Calculated properties

| crystal | symmetry | system | theory | remark | result |
|---|---|---|---|---|---|
| uncovered (0001) face of ruthenium | - | C atom (bonded to N and 3 C) of intact adsorbed Ta(NtBu)(NEt2)3, coverage = 0.63/nm2 | r2SCAN ΔSCF on r2SCAN+rVV10 geometries | its lab check passed, but had no case like this | BE(C 1s) relative to the Fermi edge with single-line experimental calibration 286.05 eV |
| 4H-SiC | P6$_{3}$mc | ($\mathrm{H_{i}}$–$\mathrm{Cl_{C}}$) defect complex, k configuration on the C sublattice, M(q = +2) = 0 μ_B, M(q = +1) = 1 μ_B | DD-r2SCAN | such barriers missed their lab check, and real ones can be far lower | ΔE$_{b}$ for h⁺ capture (Marcus), initial charge state +1 1.21 eV |
| Mg3Pt | P63cm | r2SCAN structure | r2SCAN + Boltzmann transport with a constant mean free path | this method missed its lab check; may not be converged; the bands' parts of the mean Hall coefficient nearly cancel, so unequal scattering could change even its sign | ordinary Hall coefficient R$_{0}$ at 295 K in a weak field parallel to a (negative for electron-like carriers) 0.497 ×10⁻¹⁰ m³/C; normal Hall coefficient at 295 K in a weak magnetic field parallel to c (negative for n-type conduction) 0.026 ×10⁻¹⁰ m³/C; direction-averaged initial slope dρ_H/dB of the ordinary Hall resistivity at 295 K (negative if electron-like) 0.340 ×10⁻¹⁰ m³/C |
| hydroxylated alpha-Al$_{2}$O$_{3}$ (0001) carrying 15.3 × 10¹⁴ bridging OH/cm² | - | band of the twist of CH2 bonded to two C (mixed with the wag of CH2 bonded to two C; C-C stretch of CH2 bonded to two C; the higher in wavenumber of 2 such; 2 modes per cell) at the reacting site after the step Ru(chd)(CO)3 → Ru(chd)(CO)2* + CO (chd = 1,3-cyclohexadiene), 1.4 nm² per periodic cell | rev-vdW-DF2 | not checked against measurements; the product may have lower forms | IR intensity per cell from the dynamic dipole normal to the surface 1.4 km/mol |
| a-SiO$_{2}$ capped with 2.1 trimethylsiloxy and 2.1 OH groups per nm² | - | reacted 1,3-dimethylimidazol-2-ylidene (turned into C5H9N2 (with H from the slab, with no bond to the surface)), coverage = 0.69/nm2 | r2SCAN on r2SCAN+rVV10 geometries | one small patch, and a learned potential made the glass; the surface is metastable, as it has a lower form; other products may be lower | ΔE$_{vac}$ (adsorbate-covered minus adsorbate-free surface) -0.99 eV |
| a-InGaZnO (In:Ga:Zn = 2:1:1) | - | O atom (neighbours Zn at 2.01 Å (which has 4 O), In at 2.16 Å (5 O), In at 2.23 Å (5 O), In at 2.31 Å (6 O); 2.75 Å from the defect) at an O vacancy with one H 2.3 Å away (charge 0; as H on metal; the missing O was bonded to 4 In; the metals nearest to the vacant site are In at 1.9 Å, In at 2.3 Å, In at 2.6 Å, In at 2.8 Å and In at 3.5 Å) | HSE06 on r2SCAN geometries | a learned potential made the glass; this form is never the stable one in HSE06 | s-like net spin within the atom's PAW radius 0.004 electrons; p-orbital spin population in the atom's PAW sphere 0.025 electrons |
| a-InGaZnO (In:Ga:Zn = 2:3:1) | - | Ga atom (bonded to 4 O; 3.29 Å from the defect) at an O vacancy (charge +2; the missing O was bonded to 2 In and 2 Ga; nearest metals Ga at 2.2 Å, In at 2.4 Å, In at 2.5 Å, Ga at 3.0 Å and Ga at 3.3 Å) | LAK on r2SCAN geometries | such values missed their lab check; a learned potential made the glass | gallium-71 quadrupolar coupling C_Q 21.6 MHz |
| a-HfO$_{2}$ with OH at 6.7 per nm², then chlorine-substituted (Cl for OH, 3.3 per nm²) | - | recoil ejection of Hf from the surface, kick along the outward normal to the Hf atom, which has 5 Hf-O and 2 Hf-Cl bonds to the surface and lies 3.39 Å below the highest atom, 1.19 nm² cell at 0 K, one trajectory after a recoil of 15.57 eV, the departing fragment being the kicked atoms with any ligands that hung on them, less any that have broken away | r2SCAN molecular dynamics | may be off, as the trajectory didn't conserve energy well; a learned potential made the glass | force pulling the departing fragment back at t = 166.49 fs 1.84 eV/Å; force pulling the departing fragment back at t = 210.94 fs 0.41 eV/Å; force pulling the departing fragment back at t = 257.84 fs -0.30 eV/Å; force pulling the departing fragment back at t = 309.67 fs 1.40 eV/Å; force pulling the departing fragment back at t = 404.06 fs -2.92 eV/Å; force pulling the departing fragment back at t = 458.55 fs -2.96 eV/Å |
| reaction Hf(N(CH3)2)3(Cp)* → Hf(cyclo[CCHCHCHCH])(N(CH3)2)3* + H* on Hf/N-terminated HfN(100) | - | - | rev-vdW-DF2 | this method missed its lab check | activation barrier relative to the adsorbed reactant 0.80 eV; E$_{a}$,app (from the gas-phase reactant) -1.54 eV |
| CH* → C* + H* on Rh(100) | - | - | r2SCAN+rVV10//rev-vdW-DF2 | not checked against measurements | energy change of the surface reaction, each species adsorbed on its own -0.31 eV |
| adsorbed Ni(CO) on Al-terminated Ni$_{2}$Al$_{3}$(10$\bar{1}$1) | - | - | r2SCAN+rVV10//rev-vdW-DF2 | the same calculation in rev-vdW-DF2 missed its lab check | E$_{form}$ using solid Ni and CH$_{4}$, H$_{2}$O and H$_{2}$ gases as references 1.12 eV |
| amorphous Ga-Zn oxide (Ga:Zn = 1:2) | - | Ga atom (neighbours O at 1.86, 1.88, 1.88 and 1.92 Å; nearest metal Zn at 2.80 Å; 4.9 Å from the defect) at an O vacancy holding one H (charge 0; as H on metal; the missing O was bonded to 3 Ga; nearest metals Ga at 1.7 Å, Ga at 1.9 Å, Ga at 2.3 Å, Zn at 3.4 Å and Zn at 3.7 Å) | LAK on r2SCAN geometries | not checked against measurements; a learned potential made the glass; it may ionize in a larger cell; the isotropic part lacks core polarization; this form is never the stable one in HSE06 | isotropic component of the ⁶⁹Ga hyperfine coupling tensor 174 MHz; ⁶⁹Ga principal hyperfine coupling (smallest in magnitude) 170 MHz; intermediate-magnitude principal value of the ⁶⁹Ga hyperfine tensor 171 MHz; ⁶⁹Ga hyperfine coupling A$_{zz}$ (largest-magnitude principal value) 183 MHz |
| a-InGaZnO (In:Ga:Zn = 10:1:1) | - | In atom (with a share of the trapped electrons; neighbours O at 2.10, 2.20, 2.24 and 2.26 Å; nearest metal In at 2.75 Å; 2.78 Å from the defect) at an O vacancy holding one H (charge -1; as H on metal; the missing O was bonded to 4 In; nearest metals In at 2.0 Å, In at 2.4 Å, Zn at 2.6 Å, In at 2.8 Å and In at 2.8 Å) | r²SCAN | a learned potential made the glass; it may ionize in a larger cell; metals trap two of the electrons, and in HSE06 such forms are almost never as stable as charge +1; includes a lasting rearrangement of the glass | number of s electrons gained within the atom's sphere on introducing the defect 0.17 |
| clean GaN(10$\bar{1}$0) surface | - | reaction Ga(CH3)3(g) → Ga(CH3)2* + CH3* (dissociative adsorption; Ga(CH3)2 goes to the N atom and CH3 to the B atom) at two bonded surface atoms (bare B and bare N), in-plane supercell area 1.32 nm² | r2SCAN+rVV10 | - | transition-state interatomic distance of the Ga–N bond made in the reaction 2.02 angstrom; transition-state interatomic distance of the C–B bond made in the reaction 2.14 angstrom; TS bond length of the Ga–C bond that is cleaved 2.12 angstrom; lower bound on the imaginary frequency of the transition state 295 1/cm |
| amorphous-phase Ti$_{72}$Si$_{18}$C$_{10}$ | - | structure obtained by quenching the liquid | PBEsol | a learned potential made the glass | separation of the closest pair of C atoms 2.85 angstrom; separation of the closest C–Si pair 1.98 angstrom; separation of the closest C–Ti pair 2.00 angstrom; separation of the closest pair of Si atoms 2.35 angstrom; separation of the closest Si–Ti pair 2.41 angstrom; separation of the closest pair of Ti atoms 2.33 angstrom |
| clean β-Si$_{3}$N$_{4}$(0001) surface | - | Si atom (in C5H16NSi2; bonded to N and 3 C) of reacted SiMe3(NHSiMe3) (split into C5H16NSi2 (on N and Si) and CH3 (on Si)), coverage = 0.67/nm2 | r2SCAN ΔSCF on r2SCAN+rVV10 geometries | its lab check passed, but had no case like this; the surface is metastable, as it has a lower form; other products may be lower | Si 2p3/2 binding energy (referenced to the vacuum level of the adsorbate-free surface, calibrated to one measured line) 107.06 eV; Si 2p3/2 BE shift from the substrate signal 0.25 eV; initial-state Si 2p3/2 chemical shift referenced to the substrate signal -0.08 eV; final-state contribution to the Si 2p3/2 core-level shift relative to the substrate peak 0.33 eV |
| isolated Al adatom on Ir(110) | - | - | transition-state theory on RPBE with PBEsol's prefactor | the same calculation in r2SCAN+rVV10 missed its lab check on barriers | jump rate per path in the next-easiest direction after the easiest at 25 °C 4e-08 s⁻¹; jump rate per path in the next-easiest direction after the easiest at 100 °C 0.00042 s⁻¹; jump rate per path in the next-easiest direction after the easiest at 250 °C 16 s⁻¹; jump rate per path in the next-easiest direction after the easiest at 400 °C 5600 s⁻¹ |
| a-InGaZnO (In:Ga:Zn = 1:4:1) | - | Ga atom (bonded to 4 O; 3.30 Å from the defect) at interstitial H (charge -1; as a hydroxyl; nearest metals Ga at 2.4 Å, Zn at 2.4 Å, Ga at 2.5 Å, Ga at 2.5 Å and In at 2.8 Å) | LAK on r2SCAN geometries | such values missed their lab check; a learned potential made the glass; metals trap two of the electrons, and in HSE06 such forms are almost never as stable as charge +1 | gallium-71 quadrupolar coupling C_Q -12.5 MHz |
| ordered Ga$_{0.5}$Al$_{0.5}$Sb | P$\bar{4}$m2 | $\mathrm{Ir_{Ga}}$, ordered phase of the alloy | HSE06 | - | nearest-neighbour Ir–Sb distance, charge state +1 2.55 angstrom; Ir displacement from the ideal lattice site, charge state +1 0.05 angstrom; nearest-neighbour Ir–Sb distance, charge state 0 2.54 angstrom; Ir displacement from the ideal lattice site, charge state 0 0.24 angstrom; nearest-neighbour Ir–Sb distance, charge state -1 2.54 angstrom; Ir displacement from the ideal lattice site, charge state -1 0.18 angstrom |
| gaseous LaO(OH) | - | name: hydroxooxolanthanum | binary-encounter-Bethe (BEB) theory on G0W0 levels//ωB97X-D3(BJ) | not checked against measurements | peak value of the total electron ionisation cross-section Q$_{ion}$ 11.0 Å²; electron energy at the peak of the ionisation cross section 76 eV |
| reaction 2 Co(acac)3(g) + 11 SiCl4(g) → Co2Si(s) + 10 SiCl2(g) + 9 C2H2(g) + 12 CO(g) + 24 HCl(g) | - | acac: acetylacetonate | rev-vdW-DF2 | this method missed its lab check, putting depositions too far uphill | E$_{elec}$(products) − E$_{elec}$(reactants) 72.81 eV; Gibbs free energy of reaction at 200 °C and 1 bar partial pressure of each gas 36.08 eV; Gibbs free energy of reaction at 300 °C and 1 bar partial pressure of each gas 29.41 eV; Gibbs free energy of reaction at 400 °C and 1 bar partial pressure of each gas 22.75 eV |
| zircon (ZrSiO$_{4}$) | - | $\mathrm{Al_{Si}}$, net spin moment: 1 μB for charge 0, 0 μB for charge -1 | r²SCAN | the same atoms are lower as another defect; such values missed their lab check | effective harmonic phonon energy of the q = 0 potential energy curve in the 0/-1 configuration coordinate diagram 31 meV; lattice relaxation energy in charge state -1, starting from the relaxed structure of charge state 0 0.40 eV; Huang-Rhys parameter for charge state -1, from the relaxed geometry of charge state 0 5.5; effective harmonic phonon energy of the q = -1 potential energy curve in the 0/-1 configuration coordinate diagram 42 meV; PL FWHM (0 K, electron capture, initial charge 0) 0.43 eV |
| stibnite (Sb$_{2}$S$_{3}$) | - | $\mathrm{Y_{Sb}}$, substituting at Wyckoff site 4c with 5 S around it at a mean 2.70 Å, best-case growth environment for doping, Y at -5.95 eV and Sb at -0.67 eV versus their elemental reservoirs | r2SCAN+rVV10 with HSE06 band edges | a lower state may be missing; not checked against measurements | E$_{f}$(q = +2, E$_{F}$ = E$_{VBM}$) -0.42 eV; E$_{f}$(q = 0, E$_{F}$ = E$_{VBM}$) 0.32 eV; E$_{f}$(q = -2, E$_{F}$ = E$_{VBM}$) 3.20 eV; ΔH$_{f}$ (E$_{F}$ = E$_{VBM}$ + E$_{g}$/2) 0.32 eV |
| La-substituted m-phase Hf$_{0.25}$Zr$_{0.75}$O$_{2}$ (P21/c) with a La cation fraction of 6.25% and a compensating O-vacancy fraction of 1.56% | - | 0 GPa, Zr$_{23}$Hf$_{7}$La$_{2}$O$_{63}$ quasirandom supercell, single configuration | LDA | not checked against measurements | minimum pseudocubic lattice parameter 5.096 angstrom; intermediate pseudo-cubic cell parameter 5.211 angstrom; pseudocubic long-axis length 5.238 angstrom |